PbHgSSe (P2/m) by r2SCAN => density of states within about 0.2 eV of the Fermi energy 0.218 states/eV per atom
Co3AuNi4 (Cm) by r2SCAN => density of states within about 0.2 eV of the Fermi energy 0.905 states/eV per atom, spin polarization near EF -70.00 %, maximum atom-resolved spin moment 2.025 Bohr magnetons
Cu3Se2 (R32) by LDA => density of states within about 0.2 eV of the Fermi energy 0.866 states/eV per atom
Cu2HgGeSeTe3 (Cm), +2.4% biaxial strain in the (001) plane by SCAN+rVV10 => density of states within about 0.2 eV of the Fermi energy 0.074 states/eV per atom